| compound | symmetry | method | result |
|---|---|---|---|
| NaTi2TaO6 | R-3 | DFT-PBEsol | theoretical density 5.589 g/cm³; mean nearest-neighbour distance 1.980 angstrom; lattice parameter along the a axis 5.320 angstrom; unit-cell parameter c 14.39 angstrom; mean Ti–neighbor distance (3 nearest neighbors) 1.930 angstrom |
| Sr₂Bi₂NiTe₂O₁₂ | R-3 | DFT-HSE06 | theoretical density 7.460 g/cm³; mean nearest-neighbour distance 2.039 angstrom; lattice parameter along the a axis 5.586 angstrom; unit-cell parameter c 27.16 angstrom; mean Sr–neighbor distance (12 nearest neighbors) 2.850 angstrom |
| Zr4Nb4BiSb3 | Amm2 | DFT-r2SCAN | theoretical density 8.436 g/cm³; mean nearest-neighbour distance 2.934 angstrom; lattice parameter along the a axis 5.860 angstrom; cell parameter along the b axis 5.868 angstrom; unit-cell parameter c 15.01 angstrom; mean Sb–neighbor distance (9 nearest neighbors) 2.944 angstrom |
| Zr2O2TeS | Cm | r²SCAN+D3(BJ) | theoretical density 5.684 g/cm³; mean nearest-neighbour distance 2.317 angstrom; lattice parameter along the a axis 20.66 angstrom; cell parameter along the b axis 3.578 angstrom; unit-cell parameter c 6.195 angstrom; lattice parameter β (conventional cell) 107.3 degrees |
| In₂Al₃GaSe₆ | Cm | HSE06+D3 | theoretical density 4.365 g/cm³; mean nearest-neighbour distance 2.465 angstrom; lattice parameter along the a axis 17.29 angstrom; cell parameter along the b axis 3.830 angstrom; unit-cell parameter c 10.28 angstrom; lattice parameter β (conventional cell) 107.4 degrees |
| Hf₂ZrNi₄Ge₂Si₂ | Imm2 | DFT-r2SCAN | theoretical density 9.316 g/cm³; mean nearest-neighbour distance 2.459 angstrom; lattice parameter along the a axis 3.856 angstrom; cell parameter along the b axis 6.403 angstrom; unit-cell parameter c 12.77 angstrom; mean Zr–neighbor distance (6 nearest neighbors) 2.789 angstrom |
| TaNbS₅ | C2 | DFT-r2SCAN | theoretical density 4.615 g/cm³; mean nearest-neighbour distance 2.287 angstrom; lattice parameter along the a axis 15.19 angstrom; cell parameter along the b axis 6.296 angstrom; unit-cell parameter c 6.811 angstrom; lattice parameter β (conventional cell) 106.4 degrees |
| ordered VSe₀.₂₅S₁.₇₅ | P3m1 | rVV10 | theoretical density 3.884 g/cm³; mean nearest-neighbour distance 2.379 angstrom; lattice parameter along the a axis 6.527 angstrom; unit-cell parameter c 5.879 angstrom; mean Se–neighbor distance (3 nearest neighbors) 2.524 angstrom; mean S–neighbor distance (3 nearest neighbors) 2.374 angstrom |
| AgHg₂AlS₄ | Ama2 | DFT-HSE06 | theoretical density 5.754 g/cm³; mean nearest-neighbour distance 2.383 angstrom; lattice parameter along the a axis 7.887 angstrom; cell parameter along the b axis 7.968 angstrom; unit-cell parameter c 12.20 angstrom; mean Hg–neighbor distance (4 nearest neighbors) 2.583 angstrom |
| CdHgV₂O₆ | P1 | rev-vdW-DF2 | theoretical density 5.552 g/cm³; mean nearest-neighbour distance 1.845 angstrom; lattice parameter along the a axis 3.585 angstrom; cell parameter along the b axis 5.473 angstrom; unit-cell parameter c 8.277 angstrom; mean Hg NN distance 2.416 angstrom |
| ZrRu₂SiGe | I4mm | DFT-r2SCAN | theoretical density 8.164 g/cm³; mean nearest-neighbour distance 2.487 angstrom; lattice parameter along the a axis 4.114 angstrom; unit-cell parameter c 9.472 angstrom; mean Si–neighbor distance (5 nearest neighbors) 2.336 angstrom; mean Ge–neighbor distance (5 nearest neighbors) 2.411 angstrom |
| Ba₃Hf₃As₂P₄ | P-1 | DFT-r2SCAN | theoretical density 6.694 g/cm³; mean nearest-neighbour distance 2.806 angstrom; lattice parameter along the a axis 6.932 angstrom; cell parameter along the b axis 6.936 angstrom; unit-cell parameter c 7.631 angstrom; mean As–neighbor distance (3 nearest neighbors) 2.770 angstrom |
| CsAgRuBr₃Cl₃ | P1 | DFT-PBEsol | theoretical density 3.820 g/cm³; mean nearest-neighbour distance 2.519 angstrom; lattice parameter along the a axis 6.657 angstrom; cell parameter along the b axis 6.694 angstrom; unit-cell parameter c 7.701 angstrom; mean Cl NN distance 2.319 angstrom |
| MnNb5Ge2 | P-4m2 | DFT-PBEsol | theoretical density 8.783 g/cm³; mean nearest-neighbour distance 2.567 angstrom; lattice parameter along the a axis 5.029 angstrom; unit-cell parameter c 4.969 angstrom; mean Mn–neighbor distance (14 nearest neighbors) 2.909 angstrom; mean Nb–neighbor distance (14 nearest neighbors) 2.911 angstrom |
| TaPd₉In₂ | I4/mmm | DFT-r2SCAN | theoretical density 12.07 g/cm³; mean nearest-neighbour distance 2.753 angstrom; lattice parameter along the a axis 5.623 angstrom; unit-cell parameter c 23.81 angstrom; mean In–neighbor distance (12 nearest neighbors) 2.822 angstrom |
| Ni₄Co₂AuIn₃ | Pm | DFT-r2SCAN | theoretical density 9.537 g/cm³; mean nearest-neighbour distance 2.480 angstrom; lattice parameter along the a axis 5.169 angstrom; cell parameter along the b axis 4.081 angstrom; unit-cell parameter c 7.401 angstrom; lattice parameter β (conventional cell) 94.42 degrees |